First-principles data

When CeCaK2Se4 [P2/m] is calculated with r²SCAN + spin-orbit coupling, the electronic band gap at the r2SCAN+SOC level is 0.83 eV.
When RuMnTi2 [P4/mmm] is calculated with DFT-r2SCAN, the m(Ti) is -0.48 μ_B, the m(Mn) is 1.76 μ_B and the m(Ru) is 0.20 μ_B.
We ran DFT-r2SCAN on SnBaRb2O4 [I-4] and found that its ΔE_f is -1.97 eV per atom.
When NiAg2F6 [P42/mnm] is calculated with r²SCAN+U, the number of electrons in occupied 4d states per Ag atom is 9.3, the mean energy of the filled silver 4d states measured from the Fermi level is -2.53 eV, the number of electrons in occupied 3d states per Ni atom is 8.1, the mean energy of the filled nickel 3d states measured from the Fermi level is -2.48 eV, the number of electrons in occupied 2p states per F atom is 5.7 and the mean energy of the filled fluorine 2p states measured from the Fermi level is -3.67 eV.
When InZn2ZrHf [Amm2] is calculated with DFT-r2SCAN, the shortest Zn–Zn bond length is 2.50 Å, the NN Zn–In separation is 2.73 Å, the NN Hf–Zn separation is 2.85 Å and the NN Zr–Zn separation is 2.88 Å.
We ran DFT-r2SCAN on AlTi5 [P-62m] and found that its shortest Ti–Ti bond length is 2.79 Å and its NN Ti–Al separation is 2.82 Å.
When HfCe3K3S8 [R-3m] is calculated with r²SCAN+rVV10 shifted to the HSE06 gap, the n(0) is 2.04, the ε_∞ is 4.14, the real refractive index (589 nm) is 2.10, the double refraction at long wavelengths is 0.146, the Δn(589 nm) is 0.175 and the E_onset (direct absorption, α = 1/μm) is 2.82 eV.
We ran DFT-r2SCAN on MgBa4Sb3O12 [Im-3m] and found that its Drude plasma energy ħΩ_p is 2.50 eV, its rms band velocity at the Fermi level is 6.92 ×10⁵ m/s and its ρλ is 54.5 ×10⁻¹⁶ Ω m².
We ran DFT-r2SCAN on Hf3YF15 [P-1] and found that its binding energy per atom relative to free atoms (SOC included) is 6.02 eV per atom.
We ran DFT-r2SCAN on ordered LaPt2Ga0.5Al0.5 [P-3m1] and found that its magnitude of the Ga quadrupole coupling constant is 35.3 MHz, its position of the highest-frequency peak in the gallium NQR spectrum is 17.7 MHz, its aluminum electric field gradient (V_zz) is 3.11 ×10²¹ V/m², its EFG asymmetry (Al) is 0.00, its magnitude of the Al quadrupole coupling constant is 11.0 MHz and its position of the highest-frequency peak in the aluminum NQR spectrum is 3.31 MHz.
When Zn2Ga5Al2 [Ima2] is calculated with DFT-r2SCAN, the CIE 1976 lightness is 93, the CIELAB a* (+ red, − green) is 0.00, the yellowness (b*) is -1 and the C* (CIELAB color) is 1.
We ran r²SCAN+rVV10 on SiS2-type BeI2 and found that its elastic modulus c11 is 13.2 GPa, its elastic modulus c12 is 8.4 GPa, its elastic modulus c13 is 2.8 GPa, its elastic modulus c22 is 14.3 GPa, its elastic modulus c23 is 6.2 GPa and its elastic modulus c33 is 34.9 GPa.
We ran DFT-HSE06 on CaIn8Bi6 [R-3] and found that its calculated energy gap is 0.00 eV.
We ran DFT-r2SCAN on Ti3ZnN2 [P63/mmc] and found that its wavelength of the reflectance dip is 630 nm and its dip reflectance is 53 %.
We ran r²SCAN+rVV10 on U2MnK2Te6 [C2/m] and found that its magnitude of the Mn quadrupole coupling constant is 1.70 MHz and its position of the highest-frequency peak in the manganese NQR spectrum is 0.469 MHz.
We ran DFT-r2SCAN on Sr2PtZn3Al4 [P-4m2] and found that its wavelength of the reflectance dip is 400 nm and its dip reflectance is 48 %.